First-principles data

compound  space group  theory  result
Ru2TaMg  P4/mmm  r2SCAN meta-GGA  states at the Fermi level per eV per atom of its element (Ta 5d) 0.39; states at the Fermi level per eV per atom of its element (Ru 4d) 0.52
V2MnNi9  P4/mmm  r2SCAN meta-GGA  states at the Fermi level per eV per atom of its element (V 3d) 0.95; states at the Fermi level per eV per atom of its element (Mn 3d) 0.064; states at the Fermi level per eV per atom of its element (Ni 3d) 0.21
LaCuAs2  I4/mmm  r2SCAN meta-GGA  states at the Fermi level per eV per atom of its element (La 5d) 0.14; states at the Fermi level per eV per atom of its element (La 4f) 0.059; states at the Fermi level per eV per atom of its element (Cu 3d) 0.12; states at the Fermi level per eV per atom of its element (As 4s) 0.015; states at the Fermi level per eV per atom of its element (As 4p) 0.26
In9Rh4Mg11  Cmmm  r2SCAN meta-GGA  states at the Fermi level per eV per atom of its element (Rh 4d) 0.60; states at the Fermi level per eV per atom of its element (In 5s) 0.093; states at the Fermi level per eV per atom of its element (In 5p) 0.48
FeK4Se4  P42/nmc  r2SCAN+rVV10  states at the Fermi level per eV per atom of its element (Fe 3d) 0.48; states at the Fermi level per eV per atom of its element (Se 4p) 0.75
KNpB12  Fm-3m  r2SCAN meta-GGA  states at the Fermi level per eV per atom of its element (Np 6d) 0.034; states at the Fermi level per eV per atom of its element (Np 5f) 0.11; states at the Fermi level per eV per atom of its element (B 2p) 0.025
LaCeGeSi  Amm2  r2SCAN meta-GGA  states at the Fermi level per eV per atom of its element (Si 3p) 0.18
Cu2Pd6Sb  C2/m  r2SCAN meta-GGA  states at the Fermi level per eV per atom of its element (Pd 4d) 0.40; states at the Fermi level per eV per atom of its element (Cu 3d) 0.14; states at the Fermi level per eV per atom of its element (Sb 5s) 0.11; states at the Fermi level per eV per atom of its element (Sb 5p) 0.41
Sc4Ca2P3O2  I4/mmm  r2SCAN meta-GGA  states at the Fermi level per eV per atom of its element (Ca 3d) 0.22; states at the Fermi level per eV per atom of its element (Sc 3d) 0.82; states at the Fermi level per eV per atom of its element (P 3p) 0.049; states at the Fermi level per eV per atom of its element (O 2p) 0.049
IrHgBr6  C2/m  r2SCAN+rVV10  states at the Fermi level per eV per atom of its element (Hg 5d) 0.010; states at the Fermi level per eV per atom of its element (Ir 5d) 1.11; states at the Fermi level per eV per atom of its element (Br 4p) 0.25
ordered SnAs0.5P0.5  Amm2  r2SCAN meta-GGA  states at the Fermi level per eV per atom of its element (Sn 5s) 0.12; states at the Fermi level per eV per atom of its element (Sn 5p) 0.18; states at the Fermi level per eV per atom of its element (As 4s) 0.030; states at the Fermi level per eV per atom of its element (As 4p) 0.17; states at the Fermi level per eV per atom of its element (P 3p) 0.21
NbTi4N4  I4/m  r2SCAN meta-GGA  states at the Fermi level per eV per atom of its element (Ti 3d) 0.63; states at the Fermi level per eV per atom of its element (Nb 4d) 0.88; states at the Fermi level per eV per atom of its element (N 2p) 0.085